Compound, Symmetry, System, Theory, Remark, Result, measured
a-InGaZnO (In:Ga:Zn = 2:3:1), -, O vacancy holding two H (charge 0), r²SCAN, not checked against measurements; a learned potential made the glass; with the core hole its sign may differ; some sites include a lasting rearrangement of the glass, "mean of 8 per-site averages of the initial-state O 1s XPS binding energy shift for oxygen within 4 Å of the defect, with respect to the same atoms in its absence 0.00 eV; lowest of 8 per-site averages of the initial-state O 1s XPS binding energy shift for oxygen within 4 Å of the defect, with respect to the same atoms in its absence -0.06 eV; initial-state O 1s ⟨E_B(with defect) − E_B(without defect)⟩ over the same O atoms within 4 Å of the defect (maximum of 8 sites) 0.15 eV; 1σ spread of the initial-state O 1s core-level shift over 8 defect sites, each averaged over all O within 4 Å of the defect, referenced to the same atoms without the defect 0.07 eV", -
bare In0.5Ga0.5As(110) slab, -, "recoil ejection of Ga from the surface, initial kinetic energy 7.027 eV on the Ga atom 0.84 Å beneath the highest atom (Ga-As bonds to the surface: 3), velocity 25° from the outward normal at a random open azimuth, 1.46 nm² cell, 0 K, one trajectory", r²SCAN molecular dynamics, -, pull-back force on Ga at 119.77 fs 0.84 eV/Å; pull-back force on Ga at 145.83 fs 0.72 eV/Å; pull-back force on Ga at 173.98 fs 0.42 eV/Å; pull-back force on Ga at 207.86 fs 0.27 eV/Å, -
amorphous indium-gallium oxide (1:5 In:Ga), -, "O atom (bonded to 1 In and 2 Ga; 3.23 Å from the defect) at an O vacancy holding two H (charge 0; as two H on metals; the missing O was bonded to 3 Ga; nearest metals Ga at 1.9 Å, Ga at 1.9 Å, Ga at 2.1 Å, Ga at 3.1 Å and Ga at 3.6 Å)", LAK on r²SCAN geometries, such values missed their lab check; a learned potential made the glass, NQCC C_Q for ¹⁷O 4.65 MHz, -
bare TiN (100) substrate, -, "Cl atom (in C2H6ClSi; bonded to Si, and to Ti of the surface) of reacted SiMe2Cl2 (split into C2H6ClSi (on Ti) and Cl (on Ti)), surface coverage 0.86 nm⁻²", r²SCAN ΔSCF on r²SCAN+rVV10 geometries, not checked against measurements; other products may be lower, "core-level Cl 2p3/2 binding-energy shift (relative to Cl bonded to Si in gaseous SiMe2Cl2, after adding the adsorbate-free surface's work function) -3.53 eV; initial-state part of the Cl 2p3/2 shift (relative to Cl bonded to Si in gaseous SiMe2Cl2, after adding the adsorbate-free surface's work function) -1.21 eV; final-state (screening) part of the Cl 2p3/2 shift (relative to Cl bonded to Si in gaseous SiMe2Cl2, after adding the adsorbate-free surface's work function) -2.32 eV", -
decomposition of *Al(CH3)3 to *Al(CH3)2 and *CH3 on (CH3)3CN-modified Mo(110) ((CH3)3CN coverage 2.9 nm⁻²), -, simulation cell of 1.75 nm² in the surface plane, optB88-vdW//rev-vdW-DF2, the same calculation in rev-vdW-DF2 missed its lab check on clean surfaces' barriers; an adsorbed state may be short-lived, "forward barrier E_a,fwd, referenced to the adsorbed reactant 0.15 eV", -
amorphous indium-zinc oxide (2:1 In:Zn), -, "O atom (bonded to 2 In and 2 Zn; 3.13 Å from the defect) at an O vacancy holding one H (charge +1; as H on metal; the missing O was bonded to 3 In; nearest metals In at 1.7 Å, In at 2.0 Å, In at 3.3 Å, Zn at 3.5 Å and In at 3.6 Å)", HSE06 on r²SCAN geometries, such values missed their lab check; a learned potential made the glass; includes a lasting rearrangement of the glass, NQCC C_Q for ¹⁷O -2.45 MHz, -
(210)-oriented cubic iridium surface, Fm-3m, "vicinal to (110), no surface reconstruction", LDA on rescaled PBEsol geometries, not checked against measurements, electron work function 5.33 eV, "Ir (fcc, Fm-3m): work function 5 eV (single crystal, (210) face, field emission)"
one Si atom on free-standing graphene with a four-atom hole (one C and its three neighbours), -, transition-state structure for through-plane transport, rev-vdW-DF2 on r²SCAN+rVV10 geometries, bonds of the sheet break open; the spin state depends on the k-mesh, net spin moment 1 μ_B, -
interstitial Al in amorphous La2Hf2O7, -, "q = +3, mean over supercells", r²SCAN, not checked against measurements; a learned potential made the glass; a lower path may be missing, barrier to diffuse 10 Å from its lowest-energy site 3.13 eV, -
cubic ruthenium monosilicide, Pm-3m, "Ga in solid solution, rich limits from the elemental reference phases or the onset of spontaneous vacancy formation, neglecting secondary compound phases", optB86b-vdW on r²SCAN geometries, not checked against measurements; this route is in doubt, "equilibrium interstitial diffusion activation energy Q in the Ru-rich limit, measured from its lowest-energy site 7.79 eV; equilibrium interstitial diffusion activation energy Q in the Si-rich limit, measured from its lowest-energy site 7.19 eV", -
reactant complex of the gas-phase silylation Co(acac)2 + SiHCl3 → Co(SiCl3)(acac) + Hacac, -, "quartet; Hacac: acetylacetone (enol), acac: acetylacetonate", r²SCAN-D4//ωB97X-D3(BJ), not checked against measurements, ΔH(298 K) relative to separated reactants -22.8 kJ mol⁻¹, -
amorphous SiO2 slab bearing 4.1 OH per square nanometer of surface, -, "band of the N-C stretch of CH2 bonded to C and N (mixed with the N-C stretch of CH3 bonded to N; one mode per cell) at the reacting site after the step (O)2Hf(NEtMe)2* + H2O → (O)2Hf(NEtMe)(OH)* + HNEtMe (earlier: Hf(NEtMe)4 binds at O-H and loses NEtMe as HNEtMe, then the grafted group loses NEtMe as HNEtMe to another O-H), lateral cell size 1.5 nm²", rev-vdW-DF2, "not checked against measurements; one small patch, and a learned potential made the glass; the product may have lower forms", IR intensity per cell with the field normal to the surface 0.7 km/mol, -